Computed values

Ca4HfPtO8 (P2/m) by DFT (r2SCAN) → mean interatomic distance between platinum and its 6 nearest neighbouring atoms 2.067 angstrom, mean interatomic distance between hafnium and its 6 nearest neighbouring atoms 2.099 angstrom
SnPt2O6 (C2/m) by r2SCAN+D3(BJ) → mean interatomic distance between platinum and its 6 nearest neighbouring atoms 2.035 angstrom